First-principles data

LiO8 (space group Cm) (at p = 1.5 GPa) was studied in DFT (PBEsol), where its lowest optical phonon at the zone centre (negative if imaginary) equals -37.70 cm⁻¹.